Computed values

- the reaction Rh(acac)3* → Rh(CH3C(O)CHC(CH2)O)(acac)2* + H* on Rh(211) precovered with 4.5 Si per nm², 1.78 nm² cell, acac: acetylacetonate: optB88-vdW//rev-vdW-DF2 (remark: the same calculation in rev-vdW-DF2 missed its lab check on clean surfaces' barriers) activation barrier from the adsorbed reactant 0.66 eV, energy of the transition state relative to the gas-phase reactant -2.19 eV, energy of the transition state less that on the clean surface, both relative to the gas 0.17 eV
- amorphous indium zinc oxide with an atomic In:Zn ratio of 2:1, O atom (bonded to 1 In and 3 Zn at 2.00 to 2.09 Å), sample 7, generated by quenching, no defect introduced: r2SCAN with semicore states (remark: such values missed their lab check; a learned potential made the glass) quadrupole coupling C_Q of ¹⁷O 4.17 MHz
- α-cristobalite SiO2(101) with 4.9 ≡Si–OH per nm² and 4.9 added HCl per nm², recoil ejection of HCl from the surface, centre-of-mass kick of HCl away from the surface along its normal, not covalently bonded, H lying 0.34 Å below the highest atom, 1.63 nm² cell, 0 K: PBEsol on r2SCAN geometries (remark: not checked against measurements) frozen-atom removal energy (to take neutral HCl far away with every atom frozen) 0.69 eV
- β-Ga2O3 [C2/m], Re on Ga's site, charge +3, spin 1/2, on the Ga site with 6 O at a mean 2.00 Å, about Cs symmetry, nucleus: Ga with 4 O at 1.81 to 1.92 Å, 3.42 Å from the atom with the most spin, mean of 2 alike: r2SCAN on HSE06 geometries quadrupole coupling eQVzz/h of ⁶⁹Ga 35.5 MHz, net spin on the atom (in its Voronoi cell) 0.008 electrons
- amorphous In-Ga oxide (In:Ga = 1:1), O atom (bonded to 1 In and 2 Ga; 2.57 Å from the defect) at an O vacancy holding one H (charge -1; as H on metal; the missing O was bonded to 3 In and 1 Ga; nearest metals In at 1.6 Å, Ga at 1.7 Å, In at 2.4 Å, In at 2.4 Å and Ga at 3.6 Å): r2SCAN (remark: not checked against measurements; a learned potential made the glass; metals trap two of the electrons, and in HSE06 such forms are almost never as stable as charge +1; without the cell's charged background, about 0.2 eV higher per unit of positive charge; with the core hole its sign may differ) initial-state O 1s binding-energy shift (relative to its element's mean in the defect-free film) 0.24 eV, initial-state O 1s binding-energy shift (relative to the same atom without the defect) -0.16 eV
- hydrolytic cleavage of the silicon–germanium bond of the SiGe model compound SiH2(OH)-GeH3 facilitated by aqueous NH3, associative attack at 1 molar etchant, with 3 more water molecules included explicitly: ωB97M-V/C-PCM//B3LYP-D4 (remark: this method missed its lab check) Gibbs energy of the reactant complex relative to the separated reactants (25 °C) 20.7 kJ/mol, Gibbs energy of the first transition state relative to the separated reactants (Si-O forms and H transfer, 25 °C) 52.5 kJ/mol, Gibbs energy of the first intermediate relative to the separated reactants (adduct, 25 °C) 41.0 kJ/mol, Gibbs energy of the second transition state relative to the separated reactants (Si-Ge breaks, 25 °C) 43.0 kJ/mol, Gibbs energy of the second intermediate relative to the separated reactants (with the bond broken and a new group on the center, 25 °C) 6.6 kJ/mol, Gibbs energy of the third transition state relative to the separated reactants (H transfer, 25 °C) 20.7 kJ/mol
- Ge segregant at the N-terminated Ru(0001)/TiN(111) coincidence interface, 1.01 nm² of interface per solute atom, surface cell ratio 16:13, relative rotation 13.9°, residual TiN strain 0.3% / 0.3%: r2SCAN (remark: not checked against measurements; an idealized interface, with no sites tried inside the TiN) segregation energy from a substitutional site in bulk Ru (negative if bound) (most stable site) -0.32 eV
- bare IrO2(110), etch step Cl2(g) → 2 Cl (each on 1 Ir) (Cl2 breaking its Cl-Cl bond), 1.20 nm² cell: r2SCAN+rVV10 (remark: not checked against measurements; a structure isn't fully relaxed) energy of the same dissociation (from the separated reactants to its lowest product found, which may be bonded otherwise than in the equation) -4.34 eV
- unsupported (001) nanosheet comprising 6 cationic layers of antipolar Pbca-ZrO2, Miller indices referred to a 10.1 × 5.3 × 5.1 Å cell, clean surfaces, 2 Y substituting for Zr and 1 O vacancy per 53 Å² cell, dopants in the central layers: r2SCAN+rVV10 (remark: not checked against measurements; the doped film is only metastable) mean effective coordination number of Y 6.95, mean bond length of Y 2.292 Å, mean Bader charge of Y 2.25 e, shortest distance from Y to Y 4.87 Å, shortest distance from Y to O vacancy 3.28 Å, mean change in the bond vectors far from the dopants 0.14 Å
- thermal ALD of MoSi2 on Mo/Si-terminated tetragonal MoSi2(110) from Mo(C6H6)2, then SiCl4, then H2, doses: 10 Pa for 2 s then 100 Pa for 10 s then 100 Pa for 10 s, with 5 s purges: a mean-field microkinetic model on rev-vdW-DF2 (worse than guessing on published processes) (remark: this model missed its lab check; the model has no sink for the precursor's carbon, so any that stays limits growth; self-limited growth, off the film's composition) net Mo growth per cycle (200 °C) 0.85 atoms/nm², net Si growth per cycle (200 °C) 0.26 atoms/nm², net Mo growth per cycle (300 °C) 1.7 atoms/nm², net Si growth per cycle (300 °C) 1.0 atoms/nm²
- tetragonal Ta4N3 [I4/mmm, no. 139], substitutional sodium impurity at the tantalum site, vacancy-ordered rock-salt structure, lowest-energy inequivalent site: r2SCAN Bader charge of Na 0.81 e, magnetic moment of Na 0 μB, relaxation volume 0.8 Å³, shortest Na-N distance 2.23 Å
- Ca single atom + 2 V_S (adjacent, both top layer) in free-standing 1H-WS2 monolayer: HSE06+rVV10 on r2SCAN+rVV10 geometries (remark: the same calculation in r2SCAN+rVV10 missed its lab check; at its deepest site the atom has taken the place of one S, which it pushed off) binding energy (at its deepest site, against the free atom, positive if bound) 3.83 eV, energy relative to an adatom on the pristine sheet (at its deepest site) -2.87 eV
- amorphous In-Ga-Zn oxide (In:Ga:Zn = 2:1:3), O atom (bonded to 3 In and 1 Zn; 3.55 Å from the defect) at an O vacancy with one H 2.2 Å away (charge -1; as H on metal; the missing O was bonded to 1 Ga and 2 Zn; the metals nearest to the vacant site are In at 1.6 Å, In at 1.8 Å, Ga at 2.5 Å, Zn at 2.6 Å and Zn at 3.2 Å): r2SCAN (remark: such values missed their lab check; a learned potential made the glass; the structure isn't a minimum in HSE06; metals trap two of the electrons, and in HSE06 such forms are almost never as stable as charge +1; includes a lasting rearrangement of the glass) quadrupole coupling C_Q of ¹⁷O 1.86 MHz, field-gradient asymmetry η 0.41
- uncovered (110) face of molybdenum, C atom (bonded to 2 H, N and C, and to Mo of the surface) of intact adsorbed Hf(NEt2)4, θ = 0.65 nm⁻²: r2SCAN on r2SCAN+rVV10 geometries Bader charge of C (ground state) 0.25 e, Bader charge of C (with the core hole, counting its charge) -0.77 e, adsorbate's gain of Bader electrons with the core hole (which overstates the charge transfer) 0.60
- product complex of the gas-phase protolysis Sc(MeCp)3 + HI → Sc(MeCp)2I + MeCpH, singlet; MeCpH: 1-methylcyclopentadiene: r2SCAN-D4//ωB97X-D3(BJ) (remark: not checked against measurements) enthalpy at 298 K relative to the separated reactants -143.4 kJ/mol
- amorphous indium gallium oxide with an atomic In:Ga ratio of 3:1, O atom (bonded to 3 In; 2.20 Å from the defect) at an O vacancy (charge +2; the missing O was bonded to 3 In and 1 Ga; nearest metals In at 2.2 Å, Ga at 2.2 Å, In at 2.3 Å, In at 2.5 Å and In at 3.3 Å): r2SCAN (remark: such values missed their lab check; a learned potential made the glass; the structure isn't a minimum in HSE06) quadrupole coupling C_Q of ¹⁷O 3.44 MHz, field-gradient asymmetry η 0.52
- Si substituting for C close to the interface between SiO2 and 4H-SiC(1-100), 0.7 Å into the 4H-SiC from interface 1, at a site bonded to 4 Si, Fermi level at the VBM of 4H-SiC, against Si and graphite: HSE06 (remark: one site in one model; includes a wider rearrangement of the stack; a charge may be bound only by the small cell; not checked against measurements) formation energy (charge 0) 3.52 eV
- amorphous In-Ga oxide (In:Ga = 1:5), Ga atom (with a share of the trapped electrons; neighbours O at 1.92, 1.92 and 1.92 Å; H at 1.83 Å; nearest metal Ga at 2.45 Å; 1.28 Å from the defect) at an O vacancy holding one H (charge -1; as H on metal; the missing O was bonded to 1 In and 2 Ga; nearest metals Ga at 1.3 Å, Ga at 1.8 Å, In at 2.4 Å, Ga at 3.1 Å and Ga at 3.6 Å): LAK ΔSCF on r2SCAN geometries (remark: not checked against measurements; a learned potential made the glass; the structure isn't a minimum in HSE06; it may ionize in a larger cell; metals trap two of the electrons, and in HSE06 such forms are almost never as stable as charge +1; without the cell's charged background, about 0.2 eV higher per unit of positive charge) core-level Ga 2p binding-energy shift (relative to its element's mean in the defect-free film) -1.40 eV
- zinc-blende InP [F-43m, no. 216], oxygen-tin pair (O_P–Sn_In), energetically preferred configuration in each charge state: HSE06 lowest principal value of the elastic dipole (positive if it expands the crystal) (charge 0) -11.3 eV, middle principal value of the elastic dipole (positive if it expands the crystal) (charge 0) -11.3 eV, highest principal value of the elastic dipole (positive if it expands the crystal) (charge 0) 2.2 eV
- Ir(111) slab with a p(2×2) array of O adatoms in threefold fcc positions (¼ monolayer), C atom (bonded to N and 3 C) of intact adsorbed tBuNH2, θ = 0.98 nm⁻²: r2SCAN on r2SCAN+rVV10 geometries Bader charge of C (ground state) 0.34 e, Bader charge of C (with the core hole, counting its charge) -0.72 e, adsorbate's gain of Bader electrons with the core hole (which overstates the charge transfer) 0.34
- the aqueous cleavage of the Si-C bond of Si(OH)F2-CH2SiH3 (a cluster model of SiC or SiCO) by HF with H3O⁺, 3 further explicit waters, etchant at 1 mol/L, its parts already together, associative path: PBE0-D3(BJ)/SMD//B3LYP-D4 (remark: this method missed its lab check) Gibbs energy of the reactant complex relative to the separated reactants (25 °C) 18.0 kJ/mol, Gibbs energy of the first transition state relative to the separated reactants (Si-F forms and H transfer, 25 °C) 53.7 kJ/mol, Gibbs energy of the intermediate relative to the separated reactants (adduct, 25 °C) 37.6 kJ/mol, Gibbs energy of the second transition state relative to the separated reactants (Si-O forms, Si-C breaks and H transfer, 25 °C) 148.7 kJ/mol, Gibbs energy of the product complex relative to the separated reactants (25 °C) -50.5 kJ/mol
- ζ-Nb2O5, substitutional platinum impurity at the niobium site: G0W0@r2SCAN + r2SCAN relaxation energies (remark: spin-orbit coupling matters here, and is left out; less sure for a partly filled d or f shell; the host's gap is unsure; not converged with the cell's size; not checked against measurements) transition level above valence band (0/-1) 1.30 eV
- monoclinic HfO2 [P21/c, no. 14], fluorine-niobium pair (F_O–Nb_Hf), charge -1, spin 1/2, on the O site with 3 Hf at a mean 2.08 Å, about C1 symmetry, nucleus: Nb with 6 O at 2.10 to 2.28 Å and 1 F at 2.24 Å, part of the defect and with the most spin: HSE06 (remark: transition-metal guests' couplings missed their lab check; this charge is never the stable one; much of the isotropic part may be the PAW potential's error; the PAW potential put a test molecule's isotropic part far off; the orbital term is left out, and may be large) principal ⁹³Nb hyperfine value (smallest in size) -292 MHz, principal ⁹³Nb hyperfine value (middle in size) -377 MHz, principal ⁹³Nb hyperfine value (largest in size) -550 MHz, core-polarization part of the isotropic ⁹³Nb hyperfine coupling -57.0 MHz
- rhombohedral Sb2Te3 [R-3m, no. 166], interstitial phosphorus atom: HSE06 (remark: a lower state may be missing; a charge may not be stable; this method missed its lab check) highest stable charge 1 e
- amorphous gallium zinc oxide with an atomic Ga:Zn ratio of 1:5, O atom (neighbours Zn at 1.90 Å (which has 3 O), Zn at 1.92 Å (3 O), Zn at 1.97 Å (4 O), Zn at 2.08 Å (4 O); 2.61 Å from the defect) at an O vacancy (charge +2; the missing O was bonded to 1 Ga and 3 Zn; nearest metals Zn at 2.3 Å, Zn at 2.4 Å, Ga at 2.7 Å, Zn at 2.7 Å and Zn at 3.2 Å), broadening of 1 eV, energy axis shifted so the ZnO peak matches experiment: LAK with a full core hole on r2SCAN geometries (remark: such values missed their lab check; a learned potential made the glass) onset of the O K-edge absorption (where the cross-section reaches 0.25 Mb) 532.49 eV, centroid of the O K-edge absorption (over 528 to 548 eV) 538.37 eV, peak energy of the O K-edge absorption (1st of 2 peaks) 533.7 eV, peak energy of the O K-edge absorption (2nd of 2 peaks) 541.4 eV
- amorphous indium zinc oxide with an atomic In:Zn ratio of 5:1, In atom (bonded to 6 O at 2.07 to 2.29 Å), sample 6, generated by quenching, no defect introduced: LAK on r2SCAN geometries (remark: such values missed their lab check, which had only other elements; a learned potential made the glass; the sign means little, as η is near 1) quadrupole coupling C_Q of ¹¹⁵In -246 MHz
- TaF5 adsorbate on Al-terminated Al3Ta(110) bearing 17.9 Ta atoms nm⁻², in-plane cell area 1.4 nm²: r2SCAN+rVV10//rev-vdW-DF2 (remark: the same calculation in rev-vdW-DF2 missed its lab check on clean surfaces; an adsorbed state may be short-lived; it may split as it lands) adsorption energy (negative if bound) -5.45 eV, change in adsorption energy from the clean surface (positive if weaker) -2.88 eV
- (110)-oriented silicon with hydrogen surface termination outside the reaction site, band of the bend of SiH bonded to Ge and two Si (2 modes per cell) beside the reacting site before the step GeH4(g) → GeH3* + H* (at two bonded surface atoms (bare Ge and bare Ge)), in-plane cell area of 1.3 nm²: PBEsol harmonic wavenumber (intensity-weighted mean) 583 cm-1
- wurtzite GaN, substitutional palladium impurity at the gallium site, charge -1, spin 1, about Cs symmetry, nucleus: N with 3 Ga at 1.87 to 1.91 Å and 1 Pd at 2.15 Å, 2.15 Å from the atom with the most spin, mean of 2 alike: PBEsol on HSE06 geometries isotropic ¹⁴N hyperfine coupling a 3.42 MHz, axial ¹⁴N hyperfine coupling b (A∥ = a + 2b) 2.32 MHz, quadrupole coupling eQVzz/h of ¹⁴N -0.84 MHz, net spin on the atom (in its Voronoi cell) 0.129 electrons
- unpassivated Ta(110) surface, reaction Et* → CH2=CH2* + H* (ligand's decomposition on a metal; following C2H6 → Et* + H), A = 1.23 nm² per surface cell: r2SCAN+rVV10 (remark: not checked against measurements) reaction energy -0.57 eV, reaction energy (to the product, at the best site found) -1.20 eV
- TiN(111) with NH adsorbed at 100% of the lattice positions that the next N atoms would occupy, C atom (in C6H18N3Ti; bonded to 3 H and C; one of 2 alike) of the adsorbed product of the step N-Ti(NEtMe)3* + NH3 → N-Ti(NH2)(NEtMe)2* + HNEtMe (earlier: Ti(NEtMe)4 binds at N-H and loses NEtMe as HNEtMe), θ = 1.08 nm⁻²: r2SCAN ΔSCF on r2SCAN+rVV10 geometries (remark: its lab check passed, but had no case like this; an idealized termination; the product may have lower forms; the hole is probably overscreened in this small cell; a charge-transfer final state, so the main line may lie higher) core-level C 1s binding energy (from the Fermi level, calibrated to one measured line) 285.92 eV
- fluorosilicate glass (SiOF) with 7 atomic percent fluorine (model composition Si36F8O68), reaction Si-O + HBr → Si-Br + H-O of one molecule with one Si-O bond, avg. over 3 typical bond sites: rev-vdW-DF2 on r2SCAN+rVV10 geometries (remark: barely checked against measurements; the glass is a bond-switching model; probably about 0.2 eV too low, to judge by coupled cluster on molecules; at some sites the attacked bond doesn't fully break) transition-state energy (relative to the free gas and the empty glass) 1.62 eV, activation barrier (from the molecule's lowest state beside the bond) 1.84 eV